{"compound": "Rb3Fe2ZnF9", "space_group": "P63/mmc", "method": "DFT (r2SCAN)", "net spin moment [μ_B/atom]": 0.53}